Sc<sub>2</sub>PdPt<sub>3</sub>Si<sub>4</sub> (P-4m2) by r²SCAN → L* (CIELAB colour) 73, CIELAB a* 1, b* 0.00, metric chroma C*<sub>ab</sub> 1
Zr<sub>4</sub>Al<sub>3</sub> (P6/mmm) by r²SCAN → L* (CIELAB colour) 82, CIELAB a* 0.00, b* 4, metric chroma C*<sub>ab</sub> 4
Mg<sub>2</sub>Pd<sub>2</sub>Sn (P4/mbm) by r²SCAN → L* (CIELAB colour) 88, CIELAB a* 0.00, b* 5, metric chroma C*<sub>ab</sub> 5
LiPb2SbSe4 (Imma) by r2SCAN+rVV10 → L* (CIELAB colour) 79, CIELAB a* 0.00, b* 0.00, metric chroma C*<sub>ab</sub> 0.00
NbTeSe (R3m) by r2SCAN+rVV10 → L* (CIELAB colour) 67, CIELAB a* -1, b* -2, metric chroma C*<sub>ab</sub> 2
AgBi<sub>2</sub> (C2/m) by r2SCAN+rVV10 → L* (CIELAB colour) 89, CIELAB a* 0.00, b* 4, metric chroma C*<sub>ab</sub> 4
ordered TiGa<sub>0.5</sub>Al<sub>1.5</sub> (Cmmm) by r²SCAN → L* (CIELAB colour) 79, CIELAB a* -3, b* 8, metric chroma C*<sub>ab</sub> 8
HfAu<sub>3</sub> (Pmmn) by r²SCAN → L* (CIELAB colour) 76, CIELAB a* 1, b* 4, metric chroma C*<sub>ab</sub> 4